Simulation summary

crystal  system  functional  remark  product-state energy with the free molecule plus empty glass as the zero of energy (negative = more stable) [eV]
InGaZnO₄ in the amorphous state  reaction In-O + NH3 → In-NH2 + H-O of one molecule with one In-O bond, at one 2.12 Å bond picked for a low transition state, with the attacked In bonded to 6 O, and the leaving O to 1 Zn and 2 In at angles of 116° and 138° to the bond  r2SCAN+rVV10  this method missed its lab check on reaction energies; a learned potential made the glass; other bonds change too; the search is unsure in glasses with a metal  0.37